We ran optB88-vdW//rev-vdW-DF2 on the CH3OH adsorbate on Ir(111) (remark: the same calculation in rev-vdW-DF2 missed its lab check) and found that its adsorption energy (negative if bound) is -0.73 eV and its formation energy (against CH4(g), H2O(g) and H2(g)) is 0.43 eV.

When an O atom (neighbours Ga at 1.90 Å (which has 4 O), Zn at 2.05 Å (4 O), In at 2.16 Å (5 O), In at 2.30 Å (6 O)) in amorphous-phase InGaZnO4 (defect-free, melt-quenched sample 3, broadened by 1 eV, energy scale aligned to the experimental peak of ZnO) is calculated with r2SCAN with a full core hole (remark: such values missed their lab check; a learned potential made the glass), the onset of the O K-edge absorption (where the cross-section reaches 0.25 Mb) is 532.18 eV, the centroid of the O K-edge absorption (over 528 to 548 eV) is 538.48 eV, the peak energy of the O K-edge absorption (1st of 3 peaks) is 534.1 eV, the peak energy of the O K-edge absorption (2nd of 3 peaks) is 538.0 eV and the peak energy of the O K-edge absorption (3rd of 3 peaks) is 545.5 eV.

We ran RPBE on Al vacancy in Al5W [P6322] (remark: the same calculation in r2SCAN missed its lab check on diffusion in compounds) and found that its effective formation energy (stoichiometric crystal at 300 °C) is 1.29 eV.

We ran DD-r2SCAN on a Sb dopant on a Ga site (Sb_Ga) in wurtzite gallium nitride [P63mc] (total magnetic moment 0 μB for q = +2 and 1 μB for q = +1) (remark: such values missed their lab check) and found that its relaxation energy (charge +2, from the geometry of charge +1) is 0.96 eV, its Huang Rhys factor (charge +2, from the geometry of charge +1) is 20, its effective phonon energy (charge +2, along the +2/+1 configuration coordinate) is 44 meV, its effective phonon energy (charge +1, along the +2/+1 configuration coordinate) is 38 meV and its emission width at 0 K (hole capture at charge +1) is 0.52 eV.

When the reaction O-H* + Hf(OtBu)4 → O-Hf(OtBu)3* + tBuOH (Hf(OtBu)4 = tetrakis(tert-butoxo)hafnium) at a full inhibitor layer of trimethoxy(propyl)silane (bound by Si(nPr)(OMe)3 + H* → SiC5H13O2* + CH4O; 2.5 per nm²), less one molecule per cell, on a-HfO2 with a surface OH coverage of 6.7 per nm² (cell footprint 1.19 nm², gas pressure set to 10 Pa) is calculated with transition-state theory on optB88-vdW//r2SCAN+rVV10 (remark: not checked against measurements; crowded by its periodic images; from a constrained structure, not a true saddle; one patch of a glass that a learned potential made; the top may be a constrained point on the way into the layer; with estimated vibrations), the Arrhenius activation energy of the reaction from the adsorbed state (250 °C) is 1.03 eV and the log10 of the rate constant of the reaction from the adsorbed state in s⁻¹ (250 °C) is -1.2.

We ran a mean-field microkinetic model on optB88-vdW//rev-vdW-DF2 (worse than guessing on published processes) on a Ni(CH2CHCH2)2/purge/Si3H8/purge thermal ALD cycle for Ni2Si on δ-Ni2Si(100) (Ni-terminated, axes ordered b < a < c) (doses: 10 Pa for 2 s then 100 Pa for 10 s, with 5 s purges) (remark: this model missed its lab check; growth from the precursor alone may be false; the precursor already loosens a ligand as it lands; the model has no sink for the precursor's carbon, so any that stays limits growth; saturation is unsure, as dense layers rebuild the surface; unlimited, CVD-like growth from an endless supply of gas, off the film's composition, with solid C favoured) and found that its net Ni growth per cycle (400 °C) is 170000 atoms/nm² and its net Si growth per cycle (400 °C) is 340000 atoms/nm².

We ran r2SCAN + defect scattering theory on interstitial Si (Si_i) in lutetium monosilicide [Cmcm] (remark: not checked against measurements) and found that its residual resistivity in the dilute limit (averaged over directions) is 45.1 μΩ cm per at.%, its residual resistivity in the dilute limit (along a) is 72.2 μΩ cm per at.%, its residual resistivity in the dilute limit (along b) is 51.6 μΩ cm per at.% and its residual resistivity in the dilute limit (along c) is 11.4 μΩ cm per at.%.

We ran r2SCAN+rVV10 on antipolar orthorhombic (Pbca) Hf0.5Zr0.5O2 with Sc on 6.25% of the cation sites and compensating vacancies on 1.56% of the O sites (clamped to the polar phase's (001) plane at -1% biaxial strain, in its own lowest orientation, one quasi-random Hf15Zr15Sc2O63 cell) and found that its effective coordination number of O is 3.4 and its mean bond length of O is 2.130 Å.

We ran PBEsol on r2SCAN+rVV10 geometries on rutile TiO2 ((101) layer strained to match IrO2 in plane, space group P21/c, indexed on the ideal rutile cell) (remark: this method missed its lab check) and found that its optical permittivity along a is 7.59, its optical permittivity along b is 7.33 and its optical permittivity along c is 8.81.

We ran r2SCAN+rVV10 on the etch step (*O)SiF3 + CF2(g) → SiF3-CF2-*O (CF2 inserting into the Si-O back bond; once the site has reacted with 2 HF) on low-cristobalite SiO2(101) surface with 4.9 F per 100 Å² (cell area 1.63 nm²) and found that its length of the new Si-C bond in the product is 1.91 Å and its length of the new O-C bond in the product is 1.37 Å.

When rs-Al0.75Sc0.25N with 33.3 cation% Ga (σ = 0, single SQS configuration, Al20Ga16Sc12N48) is calculated with HSE06 on r2SCAN+rVV10 geometries (remark: not checked against measurements), the highest filled level relative to the wurtzite phase's (aligned at the anions) is 0.77 eV and the lowest empty level relative to the wurtzite phase's (aligned at the anions) is -0.37 eV.

We ran LAK on r2SCAN geometries on crystalline InGaZnO4 (R3m) at a substitutional Ti doping level of 1.4×10²¹/cm³ (Zn-site fraction 11.1%) (crystal with separate Ga and Zn layers, neutral dopants in a periodic supercell, undoped r2SCAN lattice parameters, without SOC) (remark: the same calculation in HSE06 missed its lab check) and found that its optical effective mass along c (undoped host with as many electrons in rigid bands) is 0.518 m_e and its optical effective mass perpendicular to c (undoped host with as many electrons in rigid bands) is 0.444 m_e.